Computed values

Compound & Case & Functional & Remark & Result \\
\hline
2-atom Rh cluster on the bare, p(2×2)-reconstructed Si(100) surface with buckled dimers & lowest form found, including any reaction with the surface & r2SCAN+rVV10 & this method missed its lab check; an atom lies within the surface; includes the cost of raising sunken adatoms to the surface; it reacts with the surface, and a lower structure may well be missing & island binding energy per atom with respect to well-separated adatoms (> 0 if bound) 0.16 eV \\
a 3-atom W cluster on α-cristobalite SiO2(101) with 4.9 Si-CH3 per nm² & lowest form found, unreacted with the surface & DFT (PBEsol) & the same calculation in r2SCAN+rVV10 missed its lab check; rests on an intact structure that is metastable against reacting with the surface & island binding energy per atom with respect to well-separated adatoms (> 0 if bound) 3.80 eV; energy cost of splitting off one atom as an isolated adatom 5.81 eV; excess energy per atom relative to the bulk metal 5.12 eV; cohesive energy per atom of the adsorbed cluster, including its bonding to the surface, vs. free atoms (positive = bound) 4.03 eV \\
3-atom Rh cluster on TiN(111), with a full layer of O in the places of the next N, and H on one O in three & lowest form found, unreacted with the surface & RPBE & the same calculation in r2SCAN+rVV10 missed its lab check; rests on an intact structure that is metastable against reacting with the surface; an idealized termination & island binding energy per atom with respect to well-separated adatoms (> 0 if bound) 1.16 eV; energy cost of splitting off one atom as an isolated adatom 2.27 eV; excess energy per atom relative to the bulk metal 2.72 eV; cohesive energy per atom of the adsorbed cluster, including its bonding to the surface, vs. free atoms (positive = bound) 2.27 eV \\